{"formula": "NbS₂I₂", "sg": "P1̄", "xc": "r2SCAN+rVV10 shifted to the HSE06 gap", "long-wavelength refractive index": 2.56, "optical permittivity ε_opt": 6.57, "optical constant n at 589 nm": 2.78, "long-wavelength birefringence": 0.220, "birefringence Δn at 589 nm": 0.325, "direct optical absorption onset E_onset at 1 μm⁻¹ [eV]": 2.51}
{"formula": "NbRb₂Se₃", "sg": "P1̄", "xc": "r2SCAN+rVV10 shifted to the HSE06 gap", "long-wavelength refractive index": 2.19, "optical permittivity ε_opt": 4.78, "optical constant n at 589 nm": 2.39, "long-wavelength birefringence": 0.233, "birefringence Δn at 589 nm": 0.183, "direct optical absorption onset E_onset at 1 μm⁻¹ [eV]": 2.04}
{"formula": "AcLaH₆", "sg": "R3̄m", "xc": "r2SCAN shifted to the HSE06 gap", "long-wavelength refractive index": 2.75, "optical permittivity ε_opt": 7.56, "optical constant n at 589 nm": 3.06, "long-wavelength birefringence": 0.000, "birefringence Δn at 589 nm": 0.031, "direct optical absorption onset E_onset at 1 μm⁻¹ [eV]": 1.30}
{"formula": "NdIrH6", "sg": "R-3m", "xc": "r2SCAN shifted to the HSE06 gap", "long-wavelength refractive index": 2.48, "optical permittivity ε_opt": 6.13, "optical constant n at 589 nm": 2.60, "long-wavelength birefringence": 0.037, "birefringence Δn at 589 nm": 0.048, "V_d": 16}